DFT results

willemite-II Si$_{3}$N$_{4}$ (space group No. 220), uniaxial strain ∥ [001]: +3%, transverse dimensions constant; PBE; strain-induced change in total energy 9.963 meV per atom; σ$_{uniaxial}$ (tensile > 0) 10.79 GPa
Fe1 S1 Se1 (space group No. 31), under biaxial strain of -2.4% in the (100) plane; PBEsol; strain-induced change in total energy 19.06 meV per atom; average in-plane stress (tensile positive) -8.914 GPa
Ag1 Se1 Te2 (space group No. 139), uniaxial strain ∥ [001]: -4.5%, transverse dimensions constant; PBEsol (remark: doubtful); strain-induced change in total energy 18.82 meV per atom
C2 Ca1 Cd1 O6 (space group No. 148), under biaxial strain of +1% in the (10$\bar{1}$0) plane; PBEsol; strain-induced change in total energy 0.659 meV per atom; average in-plane stress (tensile positive) 1.145 GPa
corundum-type Ti2O3 (space group R-3c), -0.5% biaxial strain in the (10-10) plane; MACE-MPA-0 (machine-learned potential); strain-induced change in total energy 0.311 meV per atom; average in-plane stress (tensile positive) -0.958 GPa
Pt2 S1 Se5 Sn1, ultrathin sheet, +1% in-plane uniaxial strain perpendicular to the shortest lattice vector; MACE-MPA-0 (machine-learned potential); strain-induced change in total energy 0.775 meV per atom; uniaxial membrane stress (negative in compression) 0.619 N/m
Ba3SrNb2O9 (space group P-3m1), +1.5% biaxial strain in the (0001) plane; PET-MAD-S 1.6 (machine-learned potential); strain-induced change in total energy 3.797 meV per atom; average in-plane stress (tensile positive) 2.579 GPa
CuInSe2 (space group Pmn21), +2% biaxial strain in the (010) plane, other dimensions held; PBE; strain-induced change in total energy 6.849 meV per atom; average in-plane stress (tensile positive) 2.136 GPa
C1 Li1 (space group No. 71), under biaxial strain of +4.5% in the (001) plane; SCAN; strain-induced change in total energy 16.56 meV per atom; average in-plane stress (tensile positive) 4.960 GPa
SnGeSi6O16 (space group C2), -2% biaxial strain in the (010) plane; rigid-ion Morse (force field); strain-induced change in total energy 1.193 meV per atom; average in-plane stress (tensile positive) -0.680 GPa
TiO2 (space group P3121), +1% uniaxial strain along [11-20]; PBE; strain-induced change in total energy 0.305 meV per atom; σ$_{uniaxial}$ (tensile > 0) 0.510 GPa
In1 P1, under biaxial strain of +1.5% in the (001) plane; GFN1-xTB (tight binding); strain-induced change in total energy 2.840 meV per atom; average in-plane stress (tensile positive) 1.127 GPa